Relaxed structures from a DFT study of Zr on Si's site at the perfect screw dislocation in Si (Fd-3m)

They can include metastable forms and reference structures, such as a clean host or a free molecule. Learned potentials proposed many of the starting structures, and made any amorphous part.

The defect in the dipole's cell (Si575Zr), relaxed in r2SCAN:
576
Lattice="20.3435 -18.8596 1.9249 19.8426 18.8596 -1.9245 0 0 15.3992" pbc="T T T"
Si 28.891 9.814 -0.949
Si 13.282 8.973 -0.687
Si 26.656 9.076 -0.725
Si 13.28 6.616 -0.627
Si 24.41 13.007 -0.567
Si 17.764 5.877 -0.46
Si 24.441 5.926 -0.526
Si 19.973 9.039 -0.486
Si 15.502 9.777 -0.545
Si 22.195 9.843 -0.528
Si 15.496 12.136 -0.504
Si 22.187 12.201 -0.475
Si 19.983 6.682 -0.448
Si 17.717 12.935 -0.431
Si 17.793 3.523 -0.325
Si 17.699 15.291 -0.297
Si 19.911 16.104 -0.28
Si 15.735 0.365 -0.036
Si 39.051 0.379 0.028
Si 19.851 18.456 -0.031
Si 5.598 0.439 0.083
Si 26.661 -2.719 0.338
Si 28.79 0.5 0.28
Si 13.503 -2.811 0.352
Si 5.49 2.784 0.357
Si 34.528 3.466 0.402
Si 32.311 2.639 0.528
Si 11.318 -3.701 0.641
Si 7.721 3.509 0.603
Si 11.306 -6.02 0.718
Si 7.713 5.884 0.695
Si 29.131 -6.693 0.803
Si 30.02 6.667 0.856
Si 30.023 9.027 0.927
Si 9.055 -6.686 1.048
Si 9.927 6.656 1.042
Si 9.929 9.02 0.954
Si 31.322 -5.875 1.2
Si 27.77 5.999 1.177
Si 12.161 9.774 1.194
Si 25.546 9.849 1.248
Si 12.206 2.68 1.344
Si 27.762 3.677 1.254
Si 14.411 5.847 1.344
Si 25.544 12.213 1.309
Si 6.761 -2.666 1.381
Si 16.633 6.647 1.44
Si 23.326 6.706 1.409
Si 16.625 9.004 1.395
Si 23.319 9.064 1.38
Si 18.846 9.807 1.439
Si 14.376 12.922 1.41
Si 4.543 -3.489 1.508
Si 31.103 -3.523 1.484
Si 25.575 2.791 1.529
Si 14.427 3.488 1.487
Si 21.106 5.903 1.484
Si 18.836 12.163 1.486
Si 21.055 12.967 1.474
Si 33.425 -2.837 1.62
Si 10.286 -0.549 1.599
Si 18.918 2.736 1.634
Si 21.13 3.546 1.612
Si 21.026 15.321 1.616
Si 25.509 0.43 1.83
Si 33.447 -0.482 1.86
Si 16.781 -0.431 1.947
Si 23.341 -0.385 1.902
Si 35.678 0.349 1.943
Si 2.199 0.415 1.914
Si 12.405 0.355 1.877
Si 18.988 0.385 1.895
Si 6.677 -0.341 2.03
Si 19.158 -16.129 2.189
Si 21.368 -15.315 2.204
Si 27.838 -3.559 2.198
Si 21.264 -3.545 2.186
Si 16.827 -2.784 2.173
Si 23.474 -2.732 2.201
Si 21.344 -12.962 2.33
Si 19.081 -6.704 2.326
Si 21.299 -5.9 2.328
Si 14.616 -3.589 2.282
Si 35.659 2.701 2.277
Si 4.366 3.575 2.283
Si 16.882 -12.223 2.376
Si 23.56 -12.163 2.401
Si 16.873 -9.865 2.422
Si 23.55 -9.811 2.425
Si 19.094 -9.061 2.374
Si 14.629 -5.943 2.414
Si 14.659 -13.029 2.471
Si 25.753 -6.672 2.478
Si 10.153 -2.773 2.508
Si 12.414 -9.09 2.624
Si 25.766 -9.015 2.557
Si 12.415 -6.741 2.629
Si 27.966 -5.885 2.632
Si 8.815 2.867 2.65
Si 31.17 3.469 2.575
Si 31.155 5.838 2.706
Si 28.835 0.515 2.828
Si 8.711 0.562 2.929
Si 28.894 9.826 2.906
Si 7.934 -5.868 3.039
Si 11.061 5.852 3.035
Si 32.499 -6.732 3.11
Si 28.919 2.842 3.087
Si 7.945 -3.499 3.157
Si 11.063 3.485 3.176
Si 13.285 6.638 3.227
Si 26.668 6.71 3.163
Si 13.278 9 3.166
Si 26.665 9.069 3.15
Si 24.444 5.928 3.33
Si 15.504 9.784 3.305
Si 22.192 9.837 3.319
Si 15.497 12.141 3.343
Si 24.407 12.998 3.272
Si 17.758 5.87 3.387
Si 19.978 6.677 3.398
Si 19.97 9.033 3.361
Si 22.185 12.194 3.372
Si 17.716 12.942 3.421
Si 34.712 -3.578 3.467
Si 3.393 -2.72 3.49
Si 15.565 2.699 3.469
Si 17.782 3.513 3.52
Si 24.463 3.572 3.452
Si 36.928 -2.784 3.566
Si 22.252 2.764 3.556
Si 17.694 15.299 3.559
Si 19.906 16.107 3.577
Zr 29.699 -2.584 3.691
Si 26.789 -0.359 3.699
Si 3.243 -0.379 3.828
Si 20.105 -0.403 3.847
Si 36.876 -0.43 3.808
Si 15.605 0.357 3.821
Si 22.299 0.413 3.818
Si 39.083 0.386 3.849
Si 19.835 18.458 3.843
Si 13.38 -0.459 3.924
Si 5.408 0.436 3.901
Si 32.578 0.432 3.916
Si 22.499 -16.094 4.103
Si 18.034 -15.349 4.145
Si 17.946 -3.57 4.112
Si 20.157 -2.756 4.083
Si 17.97 -5.925 4.245
Si 24.649 -3.528 4.168
Si 13.487 -2.803 4.201
Si 26.875 -2.715 4.222
Si 5.476 2.795 4.208
Si 18.009 -12.99 4.279
Si 24.693 -12.93 4.329
Si 20.229 -12.184 4.265
Si 20.219 -9.826 4.301
Si 22.441 -9.025 4.337
Si 15.752 -6.727 4.326
Si 22.428 -6.666 4.279
Si 34.564 3.535 4.262
Si 13.542 -12.243 4.442
Si 15.757 -9.083 4.362
Si 24.657 -5.881 4.366
Si 30.444 -0.195 4.431
Si 32.359 2.739 4.414
Si 26.917 -12.144 4.497
Si 13.538 -9.89 4.502
Si 26.918 -9.787 4.501
Si 11.256 -3.526 4.455
Si 7.661 3.687 4.489
Si 29.158 -6.641 4.646
Si 11.264 -5.901 4.554
Si 7.674 6.006 4.559
Si 29.147 -9.013 4.737
Si 30.026 6.646 4.697
Si 9.933 9.04 4.802
Si 30.021 9.011 4.77
Si 9.049 -6.67 4.905
Si 9.924 6.678 4.882
Si 31.419 -5.983 5.032
Si 27.813 5.87 5.036
Si 31.62 -3.663 5.131
Si 27.83 3.489 5.137
Si 12.166 9.775 5.072
Si 25.532 9.869 5.093
Si 6.77 -2.697 5.201
Si 12.214 2.65 5.221
Si 14.41 5.834 5.191
Si 16.626 9.001 5.244
Si 23.313 9.064 5.229
Si 25.529 12.224 5.161
Si 4.549 -3.505 5.345
Si 14.434 3.471 5.34
Si 21.099 5.905 5.331
Si 16.632 6.642 5.29
Si 23.318 6.706 5.258
Si 18.849 9.806 5.287
Si 18.841 12.163 5.334
Si 14.387 12.918 5.269
Si 21.062 12.971 5.323
Si 8.69 0.532 5.449
Si 25.595 2.773 5.371
Si 33.729 -2.778 5.458
Si 18.909 2.737 5.478
Si 21.122 3.549 5.456
Si 21.038 15.327 5.465
Si 6.573 -0.373 5.734
Si 16.779 -0.434 5.748
Si 23.48 -0.38 5.74
Si 18.969 0.385 5.718
Si 25.712 0.426 5.651
Si 33.694 -0.422 5.755
Si 2.199 0.414 5.813
Si 35.856 0.383 5.802
Si 12.299 0.324 5.87
Si 19.171 -16.123 6.033
Si 21.383 -15.314 6.05
Si 21.305 -3.531 6.027
Si 16.821 -2.785 6.012
Si 14.611 -3.595 6.126
Si 23.535 -2.725 6.055
Si 35.696 2.723 6.122
Si 4.362 3.573 6.138
Si 21.358 -12.958 6.178
Si 16.902 -12.192 6.228
Si 19.107 -9.042 6.226
Si 19.095 -6.689 6.179
Si 21.314 -5.885 6.182
Si 14.685 -12.98 6.333
Si 23.578 -12.155 6.251
Si 16.887 -9.84 6.274
Si 23.57 -9.798 6.276
Si 25.791 -6.657 6.335
Si 14.629 -5.949 6.254
Si 28.054 -3.514 6.341
Si 12.408 -9.091 6.446
Si 25.798 -9.018 6.405
Si 12.406 -6.733 6.43
Si 8.824 2.756 6.355
Si 28.022 -5.877 6.515
Si 10.158 -2.883 6.501
Si 31.147 3.488 6.454
Si 31.146 5.855 6.567
Si 28.891 9.812 6.748
Si 10.266 -0.578 6.777
Si 30.391 -0.515 6.825
Si 7.915 -5.864 6.897
Si 30.322 -2.856 6.906
Si 11.043 5.851 6.875
Si 32.507 -6.733 7.009
Si 7.911 -3.499 7.036
Si 11.031 3.482 6.996
Si 26.659 6.717 6.96
Si 13.287 8.963 7.015
Si 26.658 9.067 6.969
Si 28.935 2.759 7.094
Si 13.282 6.609 7.074
Si 24.409 13.006 7.133
Si 17.763 5.878 7.24
Si 24.444 5.918 7.166
Si 19.972 9.04 7.214
Si 15.506 9.772 7.156
Si 22.194 9.843 7.171
Si 15.503 12.13 7.196
Si 22.185 12.202 7.227
Si 3.413 -2.722 7.334
Si 15.581 2.708 7.327
Si 24.46 3.561 7.29
Si 19.983 6.683 7.25
Si 17.723 12.933 7.272
Si 34.773 -3.588 7.374
Si 22.245 2.761 7.393
Si 17.792 3.524 7.373
Si 17.722 15.288 7.428
Si 19.925 16.104 7.434
Si 36.964 -2.777 7.457
Si 22.295 0.406 7.614
Si 32.447 0.351 7.647
Si 13.568 -0.452 7.74
Si 3.373 -0.378 7.686
Si 20.085 -0.404 7.668
Si 26.687 -0.358 7.704
Si 36.892 -0.426 7.713
Si 15.732 0.366 7.66
Si 39.077 0.391 7.728
Si 19.858 18.456 7.674
Si 5.597 0.439 7.782
Si 20.163 -2.755 7.917
Si 22.494 -16.092 7.964
Si 18.06 -15.327 7.995
Si 17.947 -3.564 7.952
Si 24.667 -3.505 8.041
Si 13.496 -2.812 8.048
Si 18.025 -12.974 8.127
Si 20.242 -12.173 8.111
Si 20.23 -9.819 8.148
Si 22.442 -6.66 8.128
Si 17.964 -5.919 8.093
Si 28.783 0.567 8.086
Si 5.489 2.784 8.056
Si 34.544 3.486 8.106
Si 24.694 -12.93 8.188
Si 15.755 -9.077 8.213
Si 22.45 -9.017 8.185
Si 15.745 -6.721 8.177
Si 24.666 -5.862 8.215
Si 26.893 -2.683 8.171
Si 32.325 2.674 8.244
Si 13.535 -12.221 8.297
Si 11.313 -3.703 8.338
Si 7.721 3.507 8.302
Si 26.909 -12.13 8.395
Si 13.527 -9.859 8.352
Si 26.912 -9.78 8.383
Si 11.304 -6.022 8.416
Si 7.713 5.882 8.394
Si 29.15 -6.671 8.521
Si 29.147 -9.035 8.602
Si 30.019 6.673 8.556
Si 30.023 9.031 8.626
Si 9.053 -6.689 8.745
Si 9.927 6.652 8.741
Si 9.927 9.016 8.658
Si 31.363 -5.904 8.884
Si 27.766 6.008 8.878
Si 12.161 9.763 8.892
Si 25.548 9.845 8.943
Si 31.357 -3.531 8.994
Si 12.205 2.679 9.042
Si 27.759 3.691 8.955
Si 14.41 5.846 9.047
Si 25.544 12.21 9.006
Si 6.758 -2.667 9.083
Si 16.632 6.647 9.141
Si 23.327 6.703 9.102
Si 16.624 9.005 9.1
Si 23.32 9.061 9.076
Si 18.845 9.806 9.141
Si 14.377 12.911 9.11
Si 4.539 -3.49 9.211
Si 25.573 2.794 9.225
Si 14.426 3.488 9.188
Si 21.107 5.901 9.18
Si 18.833 12.162 9.193
Si 21.052 12.966 9.178
Si 33.59 -2.801 9.266
Si 10.285 -0.551 9.298
Si 18.916 2.736 9.329
Si 21.129 3.545 9.305
Si 21.026 15.319 9.333
Si 25.499 0.435 9.532
Si 33.506 -0.457 9.574
Si 16.779 -0.43 9.641
Si 23.335 -0.382 9.6
Si 2.203 0.415 9.616
Si 12.404 0.355 9.575
Si 18.987 0.386 9.587
Si 35.723 0.364 9.645
Si 6.674 -0.342 9.73
Si 19.17 -16.117 9.891
Si 21.379 -15.303 9.906
Si 21.281 -3.541 9.874
Si 16.821 -2.783 9.86
Si 23.497 -2.727 9.903
Si 21.355 -12.949 10.031
Si 19.087 -6.699 10.023
Si 21.306 -5.894 10.026
Si 14.611 -3.588 9.975
Si 35.666 2.708 9.981
Si 4.366 3.572 9.983
Si 16.891 -12.213 10.076
Si 23.572 -12.147 10.101
Si 16.879 -9.857 10.121
Si 23.569 -9.79 10.128
Si 19.1 -9.055 10.073
Si 14.628 -5.942 10.112
Si 14.668 -13.014 10.173
Si 25.791 -6.627 10.189
Si 28.05 -3.491 10.23
Si 10.152 -2.774 10.207
Si 12.414 -9.088 10.325
Si 25.788 -8.983 10.261
Si 12.414 -6.74 10.328
Si 8.815 2.865 10.349
Si 31.158 3.49 10.282
Si 28.026 -5.86 10.376
Si 31.154 5.853 10.408
Si 8.71 0.56 10.629
Si 28.788 0.577 10.569
Si 28.893 9.829 10.606
Si 7.933 -5.869 10.738
Si 11.061 5.848 10.735
Si 32.505 -6.746 10.817
Si 28.906 2.884 10.808
Si 7.945 -3.5 10.856
Si 30.244 -2.772 10.936
Si 11.063 3.482 10.876
Si 13.283 6.639 10.93
Si 26.663 6.717 10.864
Si 13.272 9.004 10.873
Si 26.663 9.074 10.851
Si 24.44 5.933 11.027
Si 15.499 9.786 11.01
Si 22.194 9.834 11.018
Si 24.408 12.995 10.971
Si 24.455 3.579 11.146
Si 17.758 5.869 11.087
Si 19.979 6.674 11.096
Si 19.971 9.031 11.061
Si 15.484 12.143 11.056
Si 22.186 12.191 11.072
Si 17.705 12.941 11.126
Si 34.699 -3.595 11.192
Si 3.393 -2.722 11.198
Si 15.566 2.699 11.169
Si 17.783 3.512 11.219
Si 36.916 -2.788 11.281
Si 22.244 2.769 11.252
Si 17.662 15.297 11.281
Si 19.884 16.103 11.288
Si 26.749 -0.336 11.414
Si 3.242 -0.381 11.532
Si 20.094 -0.401 11.541
Si 36.884 -0.434 11.517
Si 15.606 0.357 11.52
Si 22.283 0.419 11.51
Si 13.38 -0.458 11.623
Si 5.407 0.433 11.603
Si 32.498 0.355 11.599
Si 39.088 0.382 11.555
Si 19.829 18.454 11.551
Si 22.5 -16.095 11.805
Si 18.04 -15.343 11.849
Si 17.931 -3.571 11.797
Si 20.134 -2.756 11.756
Si 17.966 -5.925 11.94
Si 24.622 -3.493 11.893
Si 13.489 -2.802 11.898
Si 30.377 -0.555 11.864
Si 5.476 2.791 11.908
Si 18.012 -12.987 11.98
Si 24.69 -12.934 12.029
Si 20.231 -12.181 11.965
Si 20.22 -9.824 12
Si 22.442 -9.021 12.037
Si 15.75 -6.727 12.024
Si 22.431 -6.662 11.976
Si 26.841 -2.67 11.998
Si 34.523 3.487 11.965
Si 13.542 -12.239 12.143
Si 15.756 -9.083 12.061
Si 24.652 -5.854 12.066
Si 32.301 2.681 12.112
Si 26.912 -12.153 12.196
Si 13.538 -9.887 12.203
Si 26.91 -9.799 12.203
Si 11.257 -3.526 12.154
Si 7.66 3.682 12.188
Si 11.264 -5.9 12.253
Si 7.671 6 12.259
Si 29.138 -9.046 12.45
Si 29.143 -6.688 12.369
Si 30.021 6.654 12.399
Si 9.928 9.021 12.507
Si 30.02 9.017 12.471
Si 9.05 -6.668 12.605
Si 9.923 6.664 12.585
Si 31.391 -6.02 12.724
Si 27.803 5.891 12.746
Si 31.382 -3.703 12.827
Si 27.81 3.518 12.847
Si 12.15 9.787 12.774
Si 25.532 9.872 12.795
Si 6.774 -2.698 12.902
Si 12.216 2.649 12.921
Si 14.409 5.836 12.892
Si 16.625 9.002 12.945
Si 23.314 9.064 12.93
Si 25.53 12.225 12.861
Si 4.554 -3.506 13.047
Si 14.435 3.472 13.041
Si 21.099 5.906 13.032
Si 16.633 6.642 12.99
Si 23.317 6.707 12.959
Si 18.849 9.804 12.986
Si 18.839 12.162 13.034
Si 14.358 12.924 12.978
Si 21.061 12.969 13.022
Si 33.571 -2.821 13.124
Si 8.692 0.531 13.15
Si 25.576 2.795 13.074
Si 18.909 2.737 13.178
Si 21.12 3.551 13.156
Si 21.038 15.326 13.163
Si 25.667 0.453 13.348
Si 33.656 -0.461 13.432
Si 6.574 -0.374 13.435
Si 16.778 -0.434 13.448
Si 23.443 -0.371 13.44
Si 18.968 0.385 13.418
Si 2.194 0.409 13.516
Si 35.823 0.355 13.495
Si 12.302 0.324 13.57
Si 19.17 -16.127 13.735
Si 21.23 -3.54 13.709
Si 16.821 -2.785 13.709
Si 23.423 -2.72 13.723
Si 21.381 -15.318 13.751
Si 14.612 -3.594 13.825
Si 35.676 2.697 13.82
Si 4.359 3.567 13.838
Si 21.354 -12.963 13.878
Si 16.884 -12.215 13.928
Si 19.093 -9.056 13.924
Si 19.08 -6.701 13.876
Si 21.295 -5.894 13.874
Si 14.662 -13.016 14.032
Si 23.573 -12.161 13.95
Si 16.874 -9.858 13.972
Si 23.561 -9.806 13.975
Si 25.774 -6.664 14.026
Si 14.629 -5.948 13.954
Si 27.992 -3.507 14.03
Si 12.407 -9.089 14.147
Si 25.787 -9.025 14.104
Si 12.406 -6.732 14.13
Si 8.825 2.755 14.056
Si 27.995 -5.875 14.213
Si 10.164 -2.883 14.202
Si 31.125 3.475 14.153
Si 31.136 5.847 14.264
Si 30.368 -0.623 14.379
Si 10.268 -0.577 14.477
Si 7.917 -5.863 14.598
Si 11.044 5.848 14.578
Si 32.478 -6.715 14.728
Si 7.917 -3.498 14.736
Si 30.225 -2.926 14.694
Si 11.032 3.48 14.698
Si 26.655 6.728 14.669
Si 28.917 2.742 14.788
Si 3.413 -2.723 15.031
Si 15.582 2.707 15.027
Si 24.453 3.571 14.999
Si 34.63 -3.584 15.087
Si 22.24 2.768 15.098
Si 36.865 -2.789 15.156
Si 32.386 0.308 15.303
Si 22.284 0.415 15.324
Si 13.57 -0.452 15.442
Si 3.374 -0.379 15.387
Si 20.078 -0.403 15.374
Si 26.648 -0.368 15.379
Si 36.857 -0.438 15.415
Si 20.144 -2.755 15.624
Si 22.49 -16.097 15.665
Si 18.042 -15.344 15.692
Si 17.934 -3.566 15.658
Si 24.499 -3.54 15.679
Si 18.011 -12.991 15.826
Si 20.228 -12.188 15.81
Si 20.213 -9.835 15.847
Si 22.412 -6.683 15.823
Si 17.96 -5.923 15.793
Si 24.688 -12.938 15.887
Si 15.75 -9.084 15.913
Si 22.431 -9.036 15.883
Si 15.742 -6.726 15.877
Si 24.627 -5.889 15.902
Si 13.526 -12.233 15.995
Si 26.903 -12.14 16.093
Si 13.523 -9.868 16.051
Si 26.902 -9.793 16.079
Si 29.136 -9.049 16.298
